hydroxylated ($\bar{1}$11) surface of monoclinic HfO$_2$ with 2.3 terminal and 2.3 bridging OH groups per nm², surface O atom (bonded to 3 Hf, and to Hf of the adsorbate; 1.1 Å below the adsorbate-free surface's top heavy atom) beside the adsorbed product of the step O-H* + HfCp(NMe2)3 → O-Hf(C5H5)(NMe2)2* + HNMe2, adsorbed at an areal density of 0.76/nm² | r²SCAN on r²SCAN+rVV10 geometries (remark: the product may have lower forms) | O Bader charge (ground state) -1.36 e | Q$_{Bader}$ of O (final state, incl. core-hole charge) -0.83 e
InGaZnO$_4$ (amorphous, low density, 4.75 g/cm³), Zn atom (bonded to 5 O; to 4 O without the defect; 3.89 Å from the defect) at interstitial H (charge -1; as H on metal; nearest metals Ga at 1.6 Å, Zn at 2.4 Å, Ga at 3.3 Å, Zn at 3.4 Å and Zn at 3.5 Å) | HSE06 on r²SCAN geometries (remark: such values missed their lab check; a learned potential made the glass; usually not the lowest form at this charge) | ⁶⁷Zn NMR quadrupolar coupling parameter C_Q 25.4 MHz
interstitial O at the asymmetric Σ51 (1 $\bar{4}$ 0)/($\bar{1}$0 $\bar{2}$ 7) GB (48.9°) in bcc Mo, rank 102 among 121 sites, lowest MLIP energy first, solute density 0.81 nm⁻² | r2SCAN | minimum O-Mo distance 1.98 Å | Bader partial charge on the O solute -1.28 e | volume of the O solute's Voronoi cell 9.9 Å^3
amorphous SiO$_2$ with 4.1 F atoms/nm², surface Si atom (bonded to 3 O, and to Cl of the adsorbate; 3.4 Å below the adsorbate-free surface's top heavy atom) beside reacted BCl3 (split into BCl2 (on O) and Cl (on Si)), adsorbed at an areal density of 0.69/nm² | HSE06 ΔSCF on r²SCAN+rVV10 geometries (remark: its lab check passed, but had no case like this; one small patch, and a learned potential made the glass; the surface is metastable, as it has a lower form; other products may be lower) | Si 2p3/2 core-level binding energy (CLBE, from the surface's pre-adsorption vacuum level, aligned to one measured peak) 109.47 eV | silicon 2p3/2 core-electron binding energy shift (ΔCEBE) from the same level in the substrate -0.10 eV
model native oxide of Mo: a-MoO$_3$, 4.1 OH nm⁻², reaction OH* + H2 → H* + H2O, simulation cell cross-section 1.46 nm² | optB88-vdW//r²SCAN+rVV10 (remark: not checked against measurements; one patch of a glass that a learned potential made) | ΔE$_r$ for forming the adsorbed products from the non-interacting reactants 1.09 eV
elemental silicon, O-Sb pair (O$_{\mathrm{i}}$–Sb$_{\mathrm{Si}}$), charge +1, atom: Si with 1 O at 1.60 Å, 2 Si at 2.31 Å and 1 Sb at 2.55 Å, 1.6 Å from the defect | r²SCAN ΔSCF (remark: such values missed their lab check; one k-point can split like atoms by about 0.3 eV; the frozen core may make Si's shifts 10 to 20% too large) | Si 2p core-level binding energy shift from the defect-free crystal 1.19 eV | Si 2p initial-state CLS vs. defect-free bulk 0.91 eV | final-state relaxation contribution to the Si 2p BE shift from the perfect-lattice value 0.28 eV
individual Ru adatom on a one-atom-thick Co overlayer lattice-matched to its Ru(0001) substrate | transition-state theory on r²SCAN+rVV10 with PBEsol's prefactor (remark: not checked against measurements; a lower site may have been missed; the adatom is metastable, as it's lower once it enters or rearranges the surface; it's partly embedded in the top layer; the program warned about an electronic state; functionals disagree on its spin; the added element's arrangement is assumed) | rate constant k$_{hop}$(25 °C) per path, easiest direction 150000 s⁻¹ | rate constant k$_{hop}$(100 °C) per path, easiest direction 5e+06 s⁻¹ | rate constant k$_{hop}$(250 °C) per path, easiest direction 2.8e+08 s⁻¹ | rate constant k$_{hop}$(400 °C) per path, easiest direction 2.6e+09 s⁻¹
the aqueous oxidation of the Si-Si bond of SiH2(OH)-SiH2BH3⁻ (a cluster model of boron-doped silicon) by peracetic acid, 3 further explicit waters, etchant at 1 mol/L, multistep oxidation | ωB97M-V/C-PCM//B3LYP-D4 (remark: this method missed its lab check) | free energy of activation ΔG$_{act}$ (25 °C, max. rise from reactants or any prior minimum) 99.2 kJ mol⁻¹ | log10(k$_{Eyring}$/s⁻¹) per bond at 25 °C with 1 mol/L etchant -4.6
a-In–Ga–Zn–O with cation ratio In:Ga:Zn = 1:1:2, O atom (bonded to 1 In, 2 Ga and 1 Zn; to 1 In and 2 Ga without the defect; 3.32 Å from the defect) at an O vacancy (charge 0; the missing O was bonded to 1 In, 1 Ga and 2 Zn; nearest metals In at 1.5 Å, Zn at 2.2 Å, Zn at 2.3 Å, Ga at 2.7 Å and Zn at 3.5 Å) | HSE06 on r²SCAN geometries (remark: such values missed their lab check; a learned potential made the glass) | ¹⁷O quadrupolar coupling constant C_Q 3.33 MHz
gas-phase reaction RuCp(allyl)(CO) + H2 → RuCpH(CO) + propene | ωB97M(2)//PBE0-D3(BJ) (remark: not checked against measurements) | enthalpy of reaction at 298 K 151.7 kJ mol⁻¹